{"formula": "Pt2B", "sg": "P63/mmc", "case": "S substituting for B, 1 in 8", "xc": "HSE06", "N(E) within ~0.4 eV of EF [states/eV per atom]": 0.322}